Computed values

Q: What does r2SCAN+rVV10 give for an MFM capacitor at 0 V (ferroelectric: tetragonal P4mm KNbO3 (001), both electrodes: Fe (001)) (17 cation planes, NbO2-terminated, bcc Fe electrodes strained to the film, abrupt single-domain model, planes numbered from the interface P points away from) (remark: not checked against measurements)?
A: The mean Bader charge per cation in cation plane 1 is 2.43 e, the mean Bader charge per cation in cation plane 2 is 0.83 e, the mean Bader charge per cation in cation plane 3 is 2.86 e, the mean Bader charge per cation in cation plane 4 is 0.83 e, the mean Bader charge per cation in cation plane 5 is 2.87 e and the mean Bader charge per cation in cation plane 6 is 0.83 e.

Task: estimate the r2SCAN+rVV10 result for a short-circuited VN(001)/PbZr0.5Ti0.5O3(001)/VN(001) heterostructure with PbZr0.5Ti0.5O3 in the tetragonal P4mm phase (17 cation planes thick, ending in PbO, ordered alloy, rock-salt VN strained to fit the film, abrupt single-domain model, planes counted from the interface that the polarization points away from) (remark: not checked against measurements).
Answer: mean Bader charge per cation in cation plane 1 1.31 e, mean Bader charge per cation in cation plane 2 2.43 e, mean Bader charge per cation in cation plane 3 1.39 e, mean Bader charge per cation in cation plane 4 2.45 e, mean Bader charge per cation in cation plane 5 1.40 e and mean Bader charge per cation in cation plane 6 2.45 e

Task: estimate the r2SCAN+rVV10 result for a wurtzite Al0.67Sc0.33N(0001) film sandwiched between two Pt(111) electrodes under short-circuit boundary conditions (8 cation planes thick, ordered alloy with zigzag chains of the rarer cation, fcc Pt strained to fit the film, single domain, with 1/3 F added for each outermost cation at its top interface, polarized away from the top interface, planes counted from the interface that the polarization points away from) (remark: not checked against measurements; an interface reacted).
Answer: mean Bader charge per cation in cation plane 1 2.24 e, mean Bader charge per cation in cation plane 2 2.23 e, mean Bader charge per cation in cation plane 3 2.22 e, mean Bader charge per cation in cation plane 4 2.23 e, mean Bader charge per cation in cation plane 5 2.23 e and mean Bader charge per cation in cation plane 6 2.23 e

Task: estimate the r2SCAN+rVV10 result for a polar Pca2_1 Hf0.5Zr0.5O2(001) slab between the (110) faces of two molybdenum electrodes shorted together (8 cation planes thick, ordered alloy, bcc Mo strained to fit the film, abrupt single-domain model, polarization counted from cubic fluorite, with Al in place of the metal of the electrode's first plane at its top interface, polarized toward the top interface, planes counted from the interface that the polarization points away from) (remark: not checked against measurements).
Answer: mean Bader charge per cation in cation plane 1 2.43 e, mean Bader charge per cation in cation plane 2 2.67 e, mean Bader charge per cation in cation plane 3 2.67 e, mean Bader charge per cation in cation plane 4 2.67 e, mean Bader charge per cation in cation plane 5 2.67 e and mean Bader charge per cation in cation plane 6 2.67 e

Q: What does r2SCAN+rVV10 give for the RhAl(110)/w-ZnO(0001)/RhAl(110) heterostructure under short-circuit boundary conditions (8-cation-plane slab, RhAl of CsCl type strained in plane to fit the ferroelectric, abrupt interfaces, no domain walls, counting from the interface where P points into the film) (remark: not checked against measurements; the electrode is strained by up to 6.0%)?
A: The mean Bader charge per cation in cation plane 1 is 1.22 e, the mean Bader charge per cation in cation plane 2 is 1.26 e, the mean Bader charge per cation in cation plane 3 is 1.26 e, the mean Bader charge per cation in cation plane 4 is 1.26 e, the mean Bader charge per cation in cation plane 5 is 1.27 e and the mean Bader charge per cation in cation plane 6 is 1.27 e.

Task: estimate the r2SCAN+rVV10 result for an MFM capacitor at V = 0 (film: Pca21 Hf0.5Zr0.5O2 (001), both electrodes: TaC (111) with Ta termination) (8 cation planes thick, ordered alloy, rock-salt TaC strained to fit the film, abrupt single-domain model, polarization counted from cubic fluorite, polarized from bottom to top, with one O moved from the film's outermost layer into the electrode at the top interface, one per 79 Å², neutral cell, planes counted from the interface that the polarization points away from) (remark: not checked against measurements; an electrode reconstructed; the defect may be spread over several sites).
Answer: mean Bader charge per cation in cation plane 1 2.33 e, mean Bader charge per cation in cation plane 2 2.66 e, mean Bader charge per cation in cation plane 3 2.67 e, mean Bader charge per cation in cation plane 4 2.67 e, mean Bader charge per cation in cation plane 5 2.67 e and mean Bader charge per cation in cation plane 6 2.67 e

Task: estimate the r2SCAN+rVV10 result for a P4mm PbTiO3(001) ferroelectric capacitor with RuO2-terminated SrRuO3(001) top and bottom electrodes in short circuit (t = 17 cation planes, PbO termination, cubic SrRuO3 perovskite electrodes at the film's in-plane lattice constant, abrupt monodomain slab, complete Ca substitution of the film's top terminal cation plane, P away from the top, planes counted from the top) (remark: not checked against measurements).
Answer: mean Bader charge per cation in cation plane 1 1.62 e, mean Bader charge per cation in cation plane 2 2.31 e, mean Bader charge per cation in cation plane 3 1.43 e, mean Bader charge per cation in cation plane 4 2.31 e, mean Bader charge per cation in cation plane 5 1.44 e and mean Bader charge per cation in cation plane 6 2.31 e

Task: estimate the r2SCAN+rVV10 result for a wurtzite-phase ZnO (0001) layer between two grounded O-terminated IrO2 (101) contacts (8 cation planes thick, rutile IrO2 strained to fit the film, abrupt single-domain model, planes counted from the interface that the polarization points away from) (remark: not checked against measurements).
Answer: mean Bader charge per cation in cation plane 1 1.28 e, mean Bader charge per cation in cation plane 2 1.27 e, mean Bader charge per cation in cation plane 3 1.27 e, mean Bader charge per cation in cation plane 4 1.27 e, mean Bader charge per cation in cation plane 5 1.27 e and mean Bader charge per cation in cation plane 6 1.27 e